{"compound": "hexagonal AlC₂Hf₄S", "space_group": "P6̄m2", "method": "DFT-r2SCAN", "(1/ρ)(dρ/dT) at room temperature [% per K]": 0.39, "volume resistivity at 77 K [uOhm cm]": 2.6, "resistivity of a 8 nm nanowire along the most favorable of the three axes at room temperature [uOhm cm]": 32, "current-weighted carrier mean free path ℓ (300 K) [nm]": 16, "τ_Drude (300 K) [fs]": 25, "Wiedemann–Franz electronic thermal conductivity at room temperature [W/m-K]": 37}